According to LAK on r2SCAN geometries, an O atom (bonded to 1 In, 1 Ga and 2 Zn; 2.82 Å from the defect) (the lower in coupling of 2 such) at an O vacancy holding one H (charge -1; as H on metal; the missing O was bonded to 1 In, 1 Ga and 2 Zn; nearest metals Ga at 1.2 Å, Ga at 1.7 Å, Ga at 2.8 Å, Zn at 3.0 Å and In at 3.3 Å) in amorphous InGaZnO4 (cooled at 3 K/ps) (remark: such values missed their lab check; a learned potential made the glass; it may ionize in a larger cell; metals trap two of the electrons, and in HSE06 such forms are almost never as stable as charge +1; the sign means little, as η is near 1) has a ¹⁷O quadrupole coupling C_Q (eQV_zz/h) of -1.23 MHz. At the r2SCAN meta-GGA level, an O atom (bonded to 1 Ga and 2 Zn; 3.41 Å from the defect) at interstitial H (charge -1; as H on metal; nearest metals Zn at 1.6 Å, Zn at 1.6 Å, In at 2.7 Å, Zn at 3.1 Å and Zn at 3.2 Å) in amorphous indium gallium zinc oxide with an atomic ratio of In:Ga:Zn = 1:3:6 (remark: such values missed their lab check; a learned potential made the glass; usually not the lowest form at this charge; includes a lasting rearrangement of the glass) shows a ¹⁷O quadrupole coupling C_Q (eQV_zz/h) of 6.12 MHz and an asymmetry parameter η of the electric field gradient tensor of 0.25.